Computed values

- ordered Hf₀.₅Zr₀.₅O₂ (Pc, no. 7), Mg_{Hf}–V_{O} pair, 2Hf+2Zr-coordinated O site (mean 2.19 Å), net spin polarization 1 μB in the -1 charge state and 0 μB in the -2 charge state, -1 state taken in its metastable configuration: HISS (remark: the host also self-traps holes; such values missed their lab check) vertical emission energy if radiative (hole capture at charge -2) 4.00 eV, vertical photoionization energy (hole release from charge -1) 5.98 eV
- β-Ga₂O₃, N_{O}–V_{Ga} pair, mean bond lengths 1.84 Å to the 4 O neighbours of the Ga site and 1.87 Å to the 3 Ga neighbours of the O site, net magnetization 0 μB at charge -2 and 1 μB at charge -3: r²SCAN (remark: one charge is never the lowest (negative U); a lower electronic state was found; the pair isn't bound at some charges; the host also self-traps holes; such energies were too low in their lab check) vertical emission energy if radiative (hole capture at charge -3) 0.41 eV